## Ti7NbN8 (R-3m, #166), H-for-N substitution (site 2 of 4), 4.17% H-doped
rev-vdW-DF2 results
density of states within about 0.4 eV of the Fermi level: 0.424 states/eV per atom

## AuCu3Sn2Bi2 (P3m1, #156), neutral Au-on-Cu antisite (next to 1 Au, 1 Cu and 6 Sn), periodic cell with 32 atoms
r2SCAN results
density of states within about 0.4 eV of the Fermi level: 0.399 states/eV per atom

## alpha-WP2
HSE06 results
density of states within about 0.4 eV of the Fermi level: 0.224 states/eV per atom

## TiCo2Al5 (I4/mmm, #139), Ni-for-Co substitution, 1/8 substitution
TM results
density of states within about 0.4 eV of the Fermi level: 0.462 states/eV per atom

## CrHfCN (P4/mmm, #123)
HSE06 results
density of states within about 0.4 eV of the Fermi level: 0.041 states/eV per atom
largest spin moment on one atom: 2.621 μB

## Al2PAs (C2/m, #12)
r2SCAN results
density of states within about 0.4 eV of the Fermi level: 0.176 states/eV per atom

## ScTaRuFe (F-43m), W substituting for Ta, 1 in 8
PBEsol results
density of states within about 0.4 eV of the Fermi level: 0.578 states/eV per atom

## YTaGe (I4/mmm, #139)
HISS results
density of states within about 0.4 eV of the Fermi level: 0.617 states/eV per atom

## MnFe2Pt2Ni5 (C2/m, #12), neutral Pt vacancy defect, periodic cell with 30 atoms
r2SCAN+rVV10 results
density of states within about 0.4 eV of the Fermi level: 0.570 states/eV per atom
spin polarisation near the Fermi level: -46.65 %
net spin moment of the cell: 43.3 μB
largest spin moment on one atom: 3.744 μB

## Sr4Au5Ge3 (Cm, #8)
PBEsol results
remark: doubtful: the average over energy may be far from the value at the Fermi level itself, and can even change the other way
density of states within about 0.4 eV of the Fermi level: 0.343 states/eV per atom

## HfZrSbAs (P6_3mc, #186), neutral Sb vacancy defect, periodic cell with 32 atoms
r2SCAN+rVV10+SOC results
density of states within about 0.4 eV of the Fermi level: 0.385 states/eV per atom

## LaZn5Ga7 (C2, #5), neutral Zn vacancy defect (next to 6 Ga and 4 Zn), periodic cell with 26 atoms
HSE12s results
density of states within about 0.4 eV of the Fermi level: 0.299 states/eV per atom

## Hf4Ni4Si5Ge3 (Cm, #8)
HSE06 results
density of states within about 0.4 eV of the Fermi level: 0.209 states/eV per atom
energy of mixing from HfNiSi2 and HfNiGe2 in the Cmcm structure: 14.73 meV/atom

## Ta (Im-3m, #229)
HSE06 results
density of states within about 0.4 eV of the Fermi level: 1.095 states/eV per atom

## SrPdRhGe2 (P4/nmm, #129), neutral interstitial N, periodic cell with 30 atoms
r2SCAN results
density of states within about 0.4 eV of the Fermi level: 0.368 states/eV per atom

## Ca2MgAu3Al4 (P-4m2, #115)
HSE06 results
density of states within about 0.4 eV of the Fermi level: 0.419 states/eV per atom

## Ru5Al6 (C2/m, #12)
HSE06 results
density of states within about 0.4 eV of the Fermi level: 0.453 states/eV per atom

## Sc3O (P6_3/mcm, #193), neutral Sc vacancy defect, periodic cell with 24 atoms
OFR2 results
density of states within about 0.4 eV of the Fermi level: 1.098 states/eV per atom

## Pt6Ga8Si (R-3, #148), neutral Ga vacancy defect (6-fold site), periodic cell with 30 atoms
PBEsol results
density of states within about 0.4 eV of the Fermi level: 0.229 states/eV per atom

## LaPd5Al2 (I4/mmm, #139)
r2SCAN-L results
density of states within about 0.4 eV of the Fermi level: 0.299 states/eV per atom

## Y3AgAl3Ge2 (P31m, #157), neutral Ge vacancy defect, periodic cell with 27 atoms
r2SCAN results
density of states within about 0.4 eV of the Fermi level: 0.413 states/eV per atom

## B2 YZn (Pm-3m), Li substituting for Zn, 1 in 16
r2SCAN results
density of states within about 0.4 eV of the Fermi level: 0.801 states/eV per atom

## TaNb5Mo6 (C2/m)
vdW-DF-C09 results
density of states within about 0.4 eV of the Fermi level: 0.706 states/eV per atom

## SnSi6C (P3m1), neutral Si vacancy (site 2 of 6), 32-atom cell
r2SCAN results
density of states within about 0.4 eV of the Fermi level: 0.190 states/eV per atom